First-principles data

Compound, Symmetry, Case, Theory, Result
Y4AlS3, Cmmm, "O atom occupying a S lattice site (O_S) (site 2 of 2), 1 in 12", r²SCAN, substitution energy E_sub -0.63 eV
TaAu5, P-62m, "(10-10) surface, 8.5 Å film", HSE12s, average DOS within approximately ±0.2 eV of the Fermi level 0.543 states/eV per atom